{"compound": "monoclinic MgPtF₆", "space_group": "C2/m, #12", "method": "r²SCAN+rVV10", "pressure coefficient of the band gap dE_g/dP [meV/GPa]": 10.7, "calculated band-gap deformation potential dE_g/d ln V [eV]": -0.40, "calculated change in the smallest direct energy gap per unit volumetric strain [eV]": -0.91, "incompressibility K [GPa]": 37.9}
{"compound": "D022 TiAl₃", "method": "r²SCAN", "density of electronic states at εF [per eV per atom]": 0.39}
{"compound": "Pd6Au2Ga", "space_group": "P42/mnm", "method": "r²SCAN", "calculated Eg^SOC [eV]": 0.00}
{"compound": "cubic SiP₂", "method": "r²SCAN", "electron occupation of the 3p subshell per silicon atom": 2.5, "EF-referenced center of mass of the occupied Si 3p partial DOS [eV]": -6.10, "electron occupation of the 3p subshell per phosphorus atom": 3.6, "EF-referenced center of mass of the occupied P 3p partial DOS [eV]": -4.34}